At the r2SCAN+rVV10//rev-vdW-DF2 level, Mo(NH)Br2* on the Mo/N-terminated β-Mo2N(001) surface (remark: the same calculation in rev-vdW-DF2 missed its lab check; some starts fell apart, so it may be short-lived) shows a reaction energy to form it from solid molybdenum and gaseous HBr, NH3 and H2 of -3.89 eV.